Simulation summary

With GGA-PBEsol, we obtain for Cs1 K1 O2 Pd1 (C2/m) (using the KRbPdO2 cell parameters) (remark: without LO-TO splitting) an ω_max(Γ) of 534 cm^-1.

With DFT-LDA, we obtain for Al1 Ga1 Nb2 Zr2 (Cmcm) a theoretical E_gap of 0.00 eV.